First-principles data

## antipolar orthorhombic (Pbca) ZrO2 with Ge on 18.8% of the cation sites, stress-free, one quasi-random Zr26Ge6O64 cell
r²SCAN results
remark: not checked against measurements; the monoclinic phase is strongly distorted
relative energy with respect to the monoclinic phase: 104.8 meV per formula unit

## bare Al(110) following fluorine adsorption, 2.2 × 10¹⁴ cm⁻² F added, 0.90 nm² surface cell
r²SCAN+rVV10 results
remark: this method missed its lab check on level shifts
work function (WF): 5.18 eV
Φ(modified) − Φ(unmodified): 1.00 eV